Calculated properties

With r²SCAN-D4//PBE0-D3(BJ), we obtain for the gas-phase reaction [Ga(NMe2)]2 → 2 Ga(NMe2) (remark: not checked against measurements) a dissociation enthalpy (T = 298 K) of 86.4 kJ/mol.
With ωB97M(2) with measured sublimation enthalpies, we obtain for the reaction 1/2 [RhCl(PF3)2]2(g) + 1/3 NH3(g) → Rh(s) + 2 PF3(g) + 1/6 N2(g) + HCl(g) (remark: the same calculation in ωB97M-V missed its lab check) an enthalpy of reaction at 298 K of 1.25 eV.
With RPBE//r²SCAN+rVV10, we obtain for the reaction Hf(NMe2)4 → HfC6H18N3* + C2H6N* (Hf(NMe2)4 = tetrakis(dimethylamido)hafnium) on Mo(110) + (2×1)-O(3-fold hollow) at θ = 1/2 (cell footprint 1.12 nm²) (remark: not checked against measurements) a ΔE$_{rxn}$ (separated reactants → adsorbed products, surface annealed) of 0.55 eV.
Calculations on the reaction SiClI3* → SiI3* + Cl* on Si-terminated NbSi2(10-12) with RPBE//rev-vdW-DF2 (remark: not checked against measurements) yield an energy of reaction with all species adsorbed separately of -1.13 eV.
Calculations on gaseous SiI⁻ (anion of: iodosilylidyne radical) with ωB97M-V//ωB97X-D3(BJ) yield a GS spin multiplicity of 3.
With transition-state theory on ωB97M-V//r²SCAN+rVV10 with a CCSD(T) cluster correction, we obtain for the etch step (*O)3Si(OH) + HF(g) + HF(g) → (*O)3SiF + HF(g) + H2O(g) (HF replacing OH, with a second HF as the proton's relay) on α-cristobalite SiO2(101) with 4.9 single silanols per nm² (1.63 nm² cell) (remark: r2SCAN+rVV10 missed its lab check on barriers; the products lie above the transition state) a log10 of the surface reaction rate constant in s⁻¹ at 25 °C, from the adsorbed state of -4.0, a log10 of the surface reaction rate constant in s⁻¹ at 250 °C, from the adsorbed state of 2.6 and a log10 of the surface reaction rate constant in s⁻¹ at 600 °C, from the adsorbed state of 6.1.
Calculations on the reaction Ru(chd)(CO)3 → Ru(chd)(CO)2* + CO* (Ru(chd)(CO)3 = tricarbonyl(1,3-cyclohexadiene)ruthenium) at a full inhibitor layer of ethanol (bound by EtOH → C2H5O* + ½ H2; 5.7 per nm²) on bare Ru(0001) surface (surface cell area 1.57 nm², p = 10 Pa) with transition-state theory on r²SCAN+rVV10 (remark: not checked against measurements; from a constrained structure, not a true saddle; the inhibitors move aside, over an unknown barrier; the top may be a constrained point on the way into the layer; with estimated vibrations) yield an Arrhenius activation energy referenced to the adsorbed state at 250 °C of 0.75 eV, a log10 of the forward prefactor in s⁻¹ at 250 °C, with the adsorbed state as the initial state of 12.1, a log10 k$_{fwd}$ (k$_{fwd}$ in s⁻¹, adsorbed reactant) at 250 °C of 4.8 and a log10 of the reactive sticking coefficient at 250 °C of -9.7.
Calculations on interstitial H (charge +1; 4.6 Å into the amorphous HfO2 from the interface; nearest its centre are H at 0.0 Å, O at 1.0 Å and O at 2.1 Å) in a stack of bilayer of a-HfO$_2$ on top of a-SiO$_2$ with PBEsol on HSE06 geometries (remark: atoms' shifts narrowly missed their lab check; one small model of the interface) yield a defect-induced initial-state O 1s core-level shift for one atom 1.0 Å from the defect center of 1.64 eV, a defect-induced initial-state O 1s core-level shift for one atom 2.1 Å from the defect center of 0.28 eV, a defect-induced initial-state O 1s core-level shift for one atom 2.3 Å from the defect center of 0.24 eV, a defect-induced initial-state O 1s core-level shift for one atom 2.4 Å from the defect center of 0.21 eV, a defect-induced initial-state O 1s binding-energy shift averaged over 2 atoms 2.7 Å from the defect center of 0.21 eV and a defect-induced initial-state Hf 4f core-level shift for one atom 2.7 Å from the defect center of 0.35 eV.